Task: estimate the r2SCAN result for Ag2O3 [Fdd2, no. 43].
Answer: total magnetic moment per atom 0.00 μB per atom

Q: What does r2SCAN give for Sr2Ag5Al5 [Pmmm]?
A: The total magnetic moment per atom is 0.00 μB per atom.

Q: What does r2SCAN0 give for AgSbSiO5 [Pnna, no. 52]?
A: The total magnetic moment per atom is 0.00 μB per atom.

Task: estimate the HSE06 result for RbCO2N4 [P-1, no. 2].
Answer: total magnetic moment per atom 0.00 μB per atom